Computed values

rhombohedral titanium tantalum molybdenum oxide (TiTaMo2O6) (R3, #146) | GGA-PBEsol | mean atomic volume 10.6 Å^3/atom
hexagonal scandium aluminum gallium nitride (Sc4AlGaN2) (P-6m2, #187) | r²SCAN | mean atomic volume 15.9 Å^3/atom
tetragonal calcium hafnium nitride (CaHfN2) (I-42d, #122) | MS-B86bl | mean atomic volume 16.7 Å^3/atom
monoclinic RbKI2O6 (Pm, #6) | HSE12s | mean atomic volume 18.3 Å^3/atom